First-principles data

1. α-GaN, As(N)-Be(Ga) pair, charge 0, spin 1/2, about Cs symmetry, nucleus: As with 1 Be at 2.28 Å and 3 Ga at 2.29 to 2.30 Å, part of the defect and with the most spin: r2SCAN on HSE06 geometries (remark: the isotropic part lacks core polarization; in a test radical the isotropic part was over 25% off the all-electron value) isotropic ⁷⁵As hyperfine coupling a 179 MHz, axial ⁷⁵As hyperfine coupling b (A∥ = a + 2b) 183 MHz
2. zinc-blende GaAs, Ga(As)-Ga(As) pair, charge -1, spin 1/2, about C1 symmetry, nucleus: As with 4 Ga at 2.45 to 2.49 Å, 4.14 Å from the atom with the most spin: PBEsol on HSE06 geometries (remark: sensitive to the k-mesh; the isotropic part lacks core polarization; in a test radical the isotropic part was over 25% off the all-electron value) isotropic ⁷⁵As hyperfine coupling a 22.0 MHz, axial ⁷⁵As hyperfine coupling b (A∥ = a + 2b) 14.0 MHz
3. quartz (SiO2) in No. 154, As(Si)-Ga(Si) pair, charge -1, spin 1/2, about C1 symmetry, nucleus: As with 4 O at 1.69 to 1.88 Å, part of the defect and with the most spin: PBEsol on HSE06 geometries (remark: this charge is never the stable one; the isotropic part lacks core polarization; in a test radical the isotropic part was over 25% off the all-electron value) isotropic ⁷⁵As hyperfine coupling a 3839 MHz, axial ⁷⁵As hyperfine coupling b (A∥ = a + 2b) 70.8 MHz
4. rutile GeO2 in No. 136, As(Ge)-F(O) pair, charge +1, spin 1/2, about Cs symmetry, nucleus: As with 5 O at 1.78 to 1.94 Å, part of the defect and with the most spin: PBEsol on HSE06 geometries (remark: this charge is never the stable one; the isotropic part lacks core polarization; in a test radical the isotropic part was over 25% off the all-electron value) isotropic ⁷⁵As hyperfine coupling a 5939 MHz, axial ⁷⁵As hyperfine coupling b (A∥ = a + 2b) 41.1 MHz